Simulation summary

[r2SCAN+rVV10] HoMg(110)/YScO3(100) junction (remark: this method failed a lab check: work of separation): work of separation = 2.12 J/m²
[r2SCAN+rVV10] Y2MoO6(100)/YTaO4(001) junction: work of separation = 1.85 J/m², shortest distance across = 1.90 Å, interface dipole = -1.28 eV